Simulation summary

Task: estimate the TASK on r2SCAN geometries result for SnO2 (P42/mnm) with S on 3.12% of the O sites (1.7×10²¹ cm⁻³) (periodic array of neutral dopants, at the undoped r2SCAN lattice, site symmetry m, no spin-orbit coupling) (remark: not checked against measurements; another form is close in energy, and other methods may prefer it; the valence band edge is ill-defined).
Answer: doping-induced shift of the lowest sublevel of the split valence band edge -0.172 eV, spectral weight of the lowest VBM-derived level 68 %, energy shift upon doping of the second-lowest component of the split valence band maximum 0.440 eV and weight of the second-lowest split VBM level in the spectral function 22 %

Task: estimate the PBE0-D3(BJ)//ωB97X-D3(BJ) result for e + V(NH2)4 → NH2 + V(NH2)3+ + 2e (dissociative ionization, gas phase) (remark: not checked against measurements).
Answer: minimum energy thermochemically required for the reaction at 0 K 10.09 eV

Task: estimate the harmonic transition-state theory on optB88-vdW//rev-vdW-DF2 result for the reaction CH2C(C)CH2O* + O* → CH2C(C)CHO* + OH* on the Ru(10-15) surface (remark: the same calculation in rev-vdW-DF2 missed its lab check on barriers).
Answer: log10 k_fwd (s⁻¹ per site, unit coverages) at 200 °C -2.5, log10 k_fwd (s⁻¹ per site, unit coverages) at 300 °C 0.1, log10 k_fwd (s⁻¹ per site, unit coverages) at 400 °C 2.0 and log10(k_rev/s⁻¹) at 300 °C, per site at unit coverages 0.9

Q: What does rev-vdW-DF2 give for dissociation of adsorbed AlBrCl2 into adsorbed AlBrCl and an adsorbed Cl atom on Al-terminated γ-TiAl(110) (remark: this method missed its lab check)?
A: The ETS − EIS, with the adsorbed reactant as initial state is 0.19 eV and the apparent activation energy relative to the gas-phase reactant is -1.85 eV.

Task: estimate the optB88-vdW//rev-vdW-DF2 result for loss of one H atom from adsorbed SiHI3 to the surface, forming SiI3* and H*, on Si-terminated WSi2(112) in the tetragonal phase (remark: the same calculation in rev-vdW-DF2 missed its lab check; a pose with a barely broken bond is lower; further bonds break past the saddle).
Answer: ETS − EIS, with the adsorbed reactant as initial state 0.27 eV

Q: What does HSE06 on r2SCAN geometries give for an O atom (neighbours Ga at 1.90 Å (which has 4 O), Zn at 2.04 Å (3 O), In at 2.17 Å (6 O), In at 2.49 Å (6 O); 3.14 Å from the defect) at an O vacancy (charge +1; the missing O was bonded to 1 In, 1 Ga and 2 Zn; nearest metals Zn at 2.1 Å, Zn at 2.1 Å, In at 2.5 Å, Ga at 2.9 Å and Ga at 3.2 Å) in a-In–Ga–Zn–O with cation ratio In:Ga:Zn = 3:1:2 (remark: not checked against measurements; a learned potential made the glass; it may ionize in a larger cell; this form is never the stable one in HSE06)?
A: The isotropic component of the ¹⁷O hyperfine tensor is -67.0 MHz, the ¹⁷O hyperfine tensor eigenvalue closest to zero is -61.1 MHz, the intermediate-magnitude ¹⁷O A-tensor principal component is -61.5 MHz and the largest-magnitude principal component of the oxygen-17 hyperfine interaction is -78.5 MHz.

Task: estimate the hybrid DFT (HSE06) result for the N_O-H_i complex in polar orthorhombic HfO2 (No. 29) (in its lowest form at each charge) (remark: its two charges lie on unlike sites or axes; not checked against measurements).
Answer: thermodynamic transition level ε(0/-2) relative to the valence band maximum at a hydrostatic volumetric strain of -1.5% 4.635 eV, thermodynamic transition level ε(0/-2) relative to the valence band maximum at a hydrostatic volumetric strain of +1.5% 4.558 eV, ε(0/-2) − E_VBM at -2% biaxial (001) strain 4.556 eV, ε(0/-2) − E_VBM at +2% biaxial (001) strain 4.564 eV, CTL (0/-2) referenced to the valence band edge at -1% strain, uniaxial loading along [100] 4.566 eV and CTL (0/-2) referenced to the valence band edge at +1% strain, uniaxial loading along [100] 4.619 eV

Task: estimate the hybrid DFT (HSE06) result for a C atom (bonded to 3 Si at 1.79 to 1.80 Å; 0.0 Å from the defect's centre; 0.8 Å into the 4H-SiC from the interface at the C face (000-1) of 4H-SiC) at a C dangling bond (backed by three Si) (charge -1; 0.8 Å into the 4H-SiC from the interface at the C face (000-1) of 4H-SiC) in a stack of polar-face SiO2/4H-SiC interface model 2 (remark: one small model of the interface).
Answer: IAO atomic charge of carbon in the electronic ground state -1.20 e

Q: What does PBEsol ΔSCF on r2SCAN geometries give for the C_Si-V_O complex in quartz (SiO2) (No. 154) (charge -2, atom: O with 1 C at 1.45 Å and 1 Si at 1.61 Å, 1.3 Å from the defect) (remark: such values missed their lab check)?
A: The ΔEB(O 1s) relative to the perfect crystal is -2.36 eV.

Task: estimate the r2SCAN+rVV10 result for wurtzite AlN with Er on 8.33% of the cation sites (stress-free, one quasi-random Al44Er4N48 cell, single domain) (remark: not checked against measurements).
Answer: e33 1.69 C/m², e31 -0.65 C/m², e15 -0.32 C/m² and e31,f -1.25 C/m²

Task: estimate the transition-state theory on ωB97M(2)//PBE0-D3(BJ) with Lindemann falloff result for the gas-phase reaction SiI3OCH3 → SiHI3 + HCHO (remark: the same calculation in ωB97M-V missed its lab check on main-group rates).
Answer: log10 of the first-order rate constant in s⁻¹ at 300 °C under 100 Pa of N2 -17.1

Task: estimate the r2SCAN ΔSCF on r2SCAN+rVV10 geometries result for a C atom (bonded to O and 3 C) of intact adsorbed tBuOH on amorphous Al2O3 surface with OH at an areal density of 7.2 nm⁻² (coverage 0.90 per nm²) (remark: not checked against measurements; one small patch, and a learned potential made the glass; the surface is metastable, as it has a lower form).
Answer: core-level C 1s binding-energy shift (relative to C bonded to O and 3 C in gaseous tBuOH) 0.63 eV, initial-state part of the C 1s shift (relative to C bonded to O and 3 C in gaseous tBuOH) 1.51 eV and final-state (screening) part of the C 1s shift (relative to C bonded to O and 3 C in gaseous tBuOH) -0.88 eV

Task: estimate the ωB97M-V//ωB97X-D3(BJ) result for the gas-phase dissociative electron attachment e⁻ + MgEtCl → MgEt + Cl⁻ (remark: not checked against measurements).
Answer: minimum energy thermochemically required for the reaction at 0 K 1.34 eV

Task: estimate the LAK ΔSCF on r2SCAN geometries result for an O atom (bonded to 3 Hf at 2.10 to 2.21 Å and 1 Ti at 2.23 Å; 2.1 Å into the monoclinic HfO2(010) from the electrode's outer plane) in a stack of m-HfO2(010) with TiN(001) top and bottom electrodes (remark: atoms' shifts narrowly missed their lab check; one small model of the interface; the stack has a lower, rebuilt form; the oxide's binding energies are probably too high).
Answer: EB(O 1s) relative to EF, calibrated to one measured peak 531.60 eV

Q: What does TASK on r2SCAN geometries give for bulk ZnO (P63mc) in which cadmium occupies 6.25% of the zinc positions (impurity density 2.6×10²¹ cm⁻³) (periodic array of neutral dopants, at the undoped r2SCAN lattice, no spin-orbit coupling) (remark: the same calculation in HSE06 missed its lab check)?
A: The computed bandgap shift upon doping, measured between the host-like band edges is -0.143 eV.

Task: estimate the PBE0-D3(BJ) on r2SCAN+rVV10 geometries result for the reaction Si-CH3 + NH3 → Si-NH2 + CH4 of one molecule with one Si-CH3 bond in methylated silica glass (SiCOH) with equal numbers of methyl groups and Si atoms (simulation cell Si22C22O33H66) (at one 1.83 Å bond picked as typical, with the attacked Si bonded to 3 O and 1 C, and the leaving C to 3 H and 1 Si at angles of 110°, 111° and 111° to the bond) (remark: the glass is a bond-switching model).
Answer: computed Eg (Γ point, unreacted cell without the molecule) 7.66 eV

Q: What does r2SCAN+rVV10 on rescaled rev-vdW-DF2 geometries give for a single Mg-for-Al substitution in the uppermost atomic plane of Al(111) (remark: the same calculation in rev-vdW-DF2 missed its lab check on pure metals)?
A: The substitutional formation energy E_form (Mg supplied by solid magnesium, Al removed to solid aluminum) is -0.17 eV and the solute segregation energy (zero at the corresponding site 4.7 Å deep, negative where this site is more stable) is -0.36 eV.

Q: What does r2SCAN ΔSCF on r2SCAN+rVV10 geometries give for a C atom (in C2HF3O2; bonded to 3 F and C) of reacted CF3COOH (inserted into a surface Si-Si bond) on chlorine-passivated Si(100)-2×1 surface with a single Cl on every dimer atom (coverage 0.85 per nm²) (remark: not checked against measurements; other products may be lower; less sure, as electrons probably drifted into a level that the hole pulls down)?
A: The chemical shift ΔEb of the carbon 1s binding energy relative to carbon bonded to 3 fluorine atoms and to carbon in CF3COOH vapour is -1.73 eV and the relaxation contribution to the C 1s chemical shift, referenced to carbon bonded to 3 F and one C in the free CF3COOH molecule is -1.88 eV.

Task: estimate the LC-ωPBE-D3(BJ)/SMD//B3LYP-D4 result for the reaction HOCl + SiH(SiH3)3 → HCl + SiH(SiH3)2(OSiH3) in aqueous solution (undissociated molecules at 1 mol/L in pure water, no explicit solvent) (remark: checked against only a few measurements).
Answer: Gibbs free energy change for the reaction at 25 °C -386.4 kJ mol⁻¹

Task: estimate the PBE0-D3(BJ)//ωB97X-D3(BJ) result for the gas-phase dissociative ionization e⁻ + Ru(PhEt)(chd) → Ru(PhEt)⁺ + chd + 2 e⁻ (PhEt: ethylbenzene, chd: 1,3-cyclohexadiene) (remark: not checked against measurements).
Answer: minimum energy thermochemically required for the reaction at 0 K 9.65 eV

Q: What does rev-vdW-DF2 give for SiICH2CHCH2* → CH2CHCH2* + SiI* on Si-terminated PtSi(011) (lattice parameters b < a < c) (remark: not checked against measurements)?
A: The energy change of the surface reaction, each species adsorbed on its own is 0.22 eV.

Task: estimate the RPBE//rev-vdW-DF2 result for SiH3OCH(CH2N(CH3)2)(CH3) adsorbed on Ni/Si-terminated NiSi(010) (axes b < a < c) (remark: the same calculation in rev-vdW-DF2 missed its lab check).
Answer: Ead (negative = bound) 0.30 eV and E_form relative to CH4, NH3, H2O, SiH4 and H2 gases 5.56 eV

Q: What does ωB97M(2)//PBE0-D3(BJ) give for the gas-phase reaction Nb(NtBu)H3 → Nb(NtBu)H2 + H (remark: not checked against measurements)?
A: The DH_298 (bond dissociation enthalpy) is 301.5 kJ mol⁻¹.

Task: estimate the PBEsol on rescaled r2SCAN geometries result for a freestanding [100]-oriented nanowire, 0.48 nm in diameter, of Mo3Al (No. 223) (6 atoms per repeat, as Al2Mo4, 300 K, current along the wire) (remark: not checked against measurements).
Answer: ballistic conductance Gb 3.97 G₀, ballistic conductance per unit area 1.70 ×10¹⁵ S/m², Sharvin conductance per unit area relative to the bulk value 3.05 and ratio of electrical conductivity to that of the bulk for a common constant relaxation time 4.67